{"compound": "Sr2Ag6ZnGa", "space_group": "C2/m", "method": "DFT (r2SCAN)", "real part of the dielectric constant at a wavelength of 633 nm": -11, "dielectric loss factor ε″ at 633 nm wavelength": 12}
{"compound": "Ca₂Zn₇", "space_group": "R3̄m", "method": "DFT (r2SCAN)", "real part of the dielectric constant at a wavelength of 633 nm": -13, "dielectric loss factor ε″ at 633 nm wavelength": 16}
{"compound": "Chevrel-phase NaMo₆Se₈", "method": "DFT (r2SCAN)", "real part of the dielectric constant at a wavelength of 633 nm": 15, "dielectric loss factor ε″ at 633 nm wavelength": 5.2}
{"compound": "ScCu₂Au", "space_group": "Pmmn", "method": "DFT (r2SCAN)", "real part of the dielectric constant at a wavelength of 633 nm": 1.2, "dielectric loss factor ε″ at 633 nm wavelength": 13}
{"compound": "MoAl₅", "space_group": "P321", "method": "DFT (r2SCAN)", "real part of the dielectric constant at a wavelength of 633 nm": 13, "dielectric loss factor ε″ at 633 nm wavelength": 28}
{"compound": "Y₆GaAl₂", "space_group": "Immm", "method": "DFT (r2SCAN)", "real part of the dielectric constant at a wavelength of 633 nm": -2.9, "dielectric loss factor ε″ at 633 nm wavelength": 17}
{"compound": "Ti3PSe3", "space_group": "I4132", "method": "DFT (r2SCAN)", "real part of the dielectric constant at a wavelength of 633 nm": 0.45, "dielectric loss factor ε″ at 633 nm wavelength": 12}
{"compound": "Ba3Ta2O7", "space_group": "I4/mmm", "method": "DFT (r2SCAN)", "real part of the dielectric constant at a wavelength of 633 nm": -0.49, "dielectric loss factor ε″ at 633 nm wavelength": 0.34}
{"compound": "BaNiPtGe2", "space_group": "I-4m2", "method": "DFT (r2SCAN)", "real part of the dielectric constant at a wavelength of 633 nm": -4.5, "dielectric loss factor ε″ at 633 nm wavelength": 9.1}
{"compound": "Zr5Nb", "space_group": "Cmmm", "method": "DFT (r2SCAN)", "real part of the dielectric constant at a wavelength of 633 nm": -3.8, "dielectric loss factor ε″ at 633 nm wavelength": 16}
{"compound": "LaMg₅", "space_group": "P6/mmm", "method": "DFT (r2SCAN)", "real part of the dielectric constant at a wavelength of 633 nm": -13, "dielectric loss factor ε″ at 633 nm wavelength": 17}
{"compound": "Zn4InSn", "space_group": "F-43m", "method": "DFT (r2SCAN)", "real part of the dielectric constant at a wavelength of 633 nm": -50, "dielectric loss factor ε″ at 633 nm wavelength": 13}
{"compound": "Er₂Mg₃Ru", "space_group": "P4/mmm", "method": "DFT (r2SCAN)", "real part of the dielectric constant at a wavelength of 633 nm": -12, "dielectric loss factor ε″ at 633 nm wavelength": 22}
{"compound": "Mg₅RhPt₆", "space_group": "Immm", "method": "DFT (r2SCAN)", "real part of the dielectric constant at a wavelength of 633 nm": -9.8, "dielectric loss factor ε″ at 633 nm wavelength": 22}
{"compound": "Y₄CTe₃", "space_group": "Cmmm", "method": "r2SCAN+rVV10", "real part of the dielectric constant at a wavelength of 633 nm": 6.6, "dielectric loss factor ε″ at 633 nm wavelength": 7.6}
{"compound": "TiRhPd₂", "space_group": "P4/mmm", "method": "DFT (r2SCAN)", "real part of the dielectric constant at a wavelength of 633 nm": 7.7, "dielectric loss factor ε″ at 633 nm wavelength": 48}
{"compound": "Pu₂BrCl₄", "space_group": "R3̄m", "method": "r2SCAN+U", "real part of the dielectric constant at a wavelength of 633 nm": 4.0, "dielectric loss factor ε″ at 633 nm wavelength": 0.32}
{"compound": "Sc4CuS2", "space_group": "Cmcm", "method": "DFT (r2SCAN)", "real part of the dielectric constant at a wavelength of 633 nm": -0.96, "dielectric loss factor ε″ at 633 nm wavelength": 11}
{"compound": "NbMoIr₂", "space_group": "P4/mmm", "method": "DFT (r2SCAN)", "real part of the dielectric constant at a wavelength of 633 nm": 4.7, "dielectric loss factor ε″ at 633 nm wavelength": 29}
{"compound": "Y₅IrAg₄", "space_group": "P4/mmm", "method": "DFT (r2SCAN)", "real part of the dielectric constant at a wavelength of 633 nm": -3.7, "dielectric loss factor ε″ at 633 nm wavelength": 7.2}
{"compound": "La₂YAs₃", "space_group": "I4/mmm", "method": "r2SCAN+rVV10", "real part of the dielectric constant at a wavelength of 633 nm": 8.5, "dielectric loss factor ε″ at 633 nm wavelength": 8.9}
{"compound": "ZnNiTe", "space_group": "R3m", "method": "r2SCAN+rVV10", "real part of the dielectric constant at a wavelength of 633 nm": 0.42, "dielectric loss factor ε″ at 633 nm wavelength": 13}
{"compound": "ScHfGa₂", "space_group": "P4/mmm", "method": "DFT (r2SCAN)", "real part of the dielectric constant at a wavelength of 633 nm": 5.3, "dielectric loss factor ε″ at 633 nm wavelength": 18}
{"compound": "Y3Ge5", "space_group": "P-62c", "method": "DFT (r2SCAN)", "real part of the dielectric constant at a wavelength of 633 nm": 4.1, "dielectric loss factor ε″ at 633 nm wavelength": 26}
{"compound": "Pd₂PtGa₂", "space_group": "Cmc2₁", "method": "DFT (r2SCAN)", "real part of the dielectric constant at a wavelength of 633 nm": -3.3, "dielectric loss factor ε″ at 633 nm wavelength": 17}
{"compound": "CoNi₂Pd", "space_group": "P4/mmm", "method": "DFT (r2SCAN)", "real part of the dielectric constant at a wavelength of 633 nm": -19, "dielectric loss factor ε″ at 633 nm wavelength": 19}
{"compound": "Sr₂GaSn₆", "space_group": "Amm2", "method": "DFT (r2SCAN)", "real part of the dielectric constant at a wavelength of 633 nm": -4.5, "dielectric loss factor ε″ at 633 nm wavelength": 22}
{"compound": "LaZn₄Ga₃", "space_group": "P4/mmm", "method": "DFT (r2SCAN)", "real part of the dielectric constant at a wavelength of 633 nm": 8.9, "dielectric loss factor ε″ at 633 nm wavelength": 24}
{"compound": "AuIn₈Sn₂", "space_group": "C2/m", "method": "DFT (r2SCAN)", "real part of the dielectric constant at a wavelength of 633 nm": -33, "dielectric loss factor ε″ at 633 nm wavelength": 23}
{"compound": "LaNbSn", "space_group": "P4/nmm", "method": "DFT (r2SCAN)", "real part of the dielectric constant at a wavelength of 633 nm": 6.4, "dielectric loss factor ε″ at 633 nm wavelength": 22}
{"compound": "Mg2ZnIn", "space_group": "P4/mmm", "method": "DFT (r2SCAN)", "real part of the dielectric constant at a wavelength of 633 nm": -20, "dielectric loss factor ε″ at 633 nm wavelength": 31}
{"compound": "Sc4RuRh3", "space_group": "I4/mmm", "method": "DFT (r2SCAN)", "real part of the dielectric constant at a wavelength of 633 nm": -5.7, "dielectric loss factor ε″ at 633 nm wavelength": 11}